Calculated properties

Task: estimate the ωB97M-V with measured sublimation enthalpies and rev-vdW-DF2's formation energy of the solid result for the reaction Co(acac)3(g) + 2 SiH3CH3(g) → CoSi2(s) + 2 CH3CCH(g) + 3 CH2CO(g) + C2H4(g) + 3 CO(g) + 15/2 H2(g) (acac: acetylacetonate) (remark: this method missed its lab check).
Answer: ΔH(298 K) of reaction 10.95 eV

Task: estimate the CCSD(T) with measured sublimation enthalpies result for the reaction Ru(acac)2(CO)2(g) + 2 H2(g) → Ru(s) + 9/2 C2H4(g) + 3 CO2(g) (acac: acetylacetonate).
Answer: ΔH(298 K) of reaction 1.55 eV

Q: What does ωB97M(2) with measured sublimation enthalpies give for the reaction RhCp(CO)2(g) + 17/6 H2(g) → Rh(s) + 2/3 CpH(g) + 2 CO(g) + 5/3 CH4(g) (remark: the same calculation in ωB97M-V missed its lab check)?
A: The ΔH(298 K) of reaction is -0.81 eV.

Q: What does ωB97M-V with measured sublimation enthalpies give for the reaction 4/3 AlH3(N(CH3)3)(g) + MoBr4(g) → Mo(s) + 4/3 AlBr3(g) + 4/3 N(CH3)3(g) + 2 H2(g) (remark: this method missed its lab check)?
A: The ΔH(298 K) of reaction is -4.26 eV.